DFT results

| formula | theory | closest Ta separation at the energetically most favourable adsorption site [Å] | adatom z coordinate at its ground-state site, with the clean surface's topmost atom at z = 0 [Å] | QTAIM (Bader) charge at the minimum-energy site [e] | adatom local spin magnetic moment, magnitude, by Hirshfeld analysis at the energetically most favorable site [μB] |
|---|---|---|---|---|---|
| Au/Ta(100) (single adatom) | r2SCAN+rVV10 | 2.83 | 1.75 | -0.94 | 0.00 |